Aluminum-site magnesium adjacent to nitrogen-site oxygen in wurtzite aluminum nitride (space group P63mc) (charge +1, spin 1/2, about Cs symmetry, nucleus: Al with 4 N at 1.87 to 1.91 Å, 1.91 Å from the atom with the most spin) was studied in HSE06 hybrid DFT (remark: the isotropic part lacks core polarization), where its ²⁷Al Fermi contact coupling A_iso equals -26.5 MHz and its ²⁷Al anisotropic hyperfine constant b (A∥ = a + 2b) equals 1.48 MHz.
Within r²SCAN on HSE06 geometries, aluminum-site molybdenum in corundum (alumina) (charge +2, spin 1/2, about C1 symmetry, nucleus: Al with 6 O at 1.84 to 1.96 Å, 3.32 Å from the atom with the most spin) (remark: the isotropic part lacks core polarization) is found to have a ²⁷Al Fermi contact coupling A_iso of 17.5 MHz and a ²⁷Al anisotropic hyperfine constant b (A∥ = a + 2b) of 1.61 MHz.